## wurtzite GaN (space group P63mc), Ca on Ga's site next to Mg on Ga's site, charge -1, spin 1/2, about Cs symmetry, nucleus: Ga with 4 N at 1.90 to 1.97 Å, 3.43 Å from the atom with the most spin, mean of 2 alike
DD-PBE0 on HSE06 geometries results
remark: the isotropic part lacks core polarization
isotropic hyperfine parameter a(⁶⁹Ga): -3.65 MHz
axial hyperfine coupling constant b of ⁶⁹Ga (with A∥ = a + 2b): 0.42 MHz

## β-Ga2O3, Hf_Ga–Li_Ga pair, charge +1, spin 1, on the Ga site with 4 O at a mean 1.84 Å and the Ga site with 6 O at a mean 2.00 Å, about C1 symmetry, nucleus: Ga with 6 O at 1.92 to 2.09 Å, 2.02 Å from the atom with the most spin
PBEsol on HSE06 geometries results
remark: the isotropic part lacks core polarization
isotropic hyperfine parameter a(⁶⁹Ga): -34.4 MHz
axial hyperfine coupling constant b of ⁶⁹Ga (with A∥ = a + 2b): -0.26 MHz

## zincblende AsGa, Ir_i center, charge +2, spin 1/2, about Cs symmetry, nucleus: Ga with 4 As at 2.46 to 2.47 Å, 4.14 Å from the atom with the most spin
HSE06 results
remark: rough, as it's sensitive to the k-mesh; the isotropic part lacks core polarization
isotropic hyperfine parameter a(⁶⁹Ga): 87.3 MHz
axial hyperfine coupling constant b of ⁶⁹Ga (with A∥ = a + 2b): 6.21 MHz

## zincblende GaP (space group F-43m), Mg_Ga–Vac_P pair, charge +1, spin 1/2, about C3v symmetry, nucleus: Ga with 4 P at 2.36 to 2.39 Å, 3.66 Å from the atom with the most spin, mean of 6 alike
r²SCAN on HSE06 geometries results
remark: this charge is never the stable one; the isotropic part lacks core polarization; in a test radical the isotropic part was over 25% off the all-electron value
isotropic hyperfine parameter a(⁶⁹Ga): 25.6 MHz
axial hyperfine coupling constant b of ⁶⁹Ga (with A∥ = a + 2b): 2.02 MHz